Formula & Space group & Method & Remark & Result & experiment \\
\hline
monoclinic Cu$_{2}$Mg$_{2}$O$_{3}$ & Pm, No. 6 & DFT (r2SCAN) & - & largest atomic magnetic moment 0.60 Bohr magnetons; saturation magnetisation μ_0M_s 0.01 T; magnitude of the spin polarization at the Fermi level 9 % & - \\
tetragonal Co$_{4}$RhGa$_{8}$ & P4/mmm, No. 123 & DFT (r2SCAN) & - & largest atomic magnetic moment 1.12 Bohr magnetons; saturation magnetisation μ_0M_s 0.00 T; magnitude of the spin polarization at the Fermi level 0.00 %; ferromagnetic stabilization energy relative to the lowest competing magnetic order -20 meV per magnetic atom & - \\
tetragonal Pr$_{3}$Ru$_{2}$O$_{8}$ & P4/mmm, No. 123 & DFT (r2SCAN) & 4f moments left out & largest atomic magnetic moment 1.39 Bohr magnetons; saturation magnetisation μ_0M_s 0.00 T; ferromagnetic stabilization energy relative to the lowest competing magnetic order -212 meV per magnetic atom & - \\
trigonal Cr$_{2}$Al & P$\bar{3}$m1, No. 164 & r²SCAN+rVV10 & - & largest atomic magnetic moment 2.46 Bohr magnetons; saturation magnetisation μ_0M_s 0.00 T; magnitude of the spin polarization at the Fermi level 0.00 %; ferromagnetic stabilization energy relative to the lowest competing magnetic order -286 meV per magnetic atom & Cr2Al (β, I4/mmm): ordered moment 0.92 μB (for Cr, low-temperature limit) \\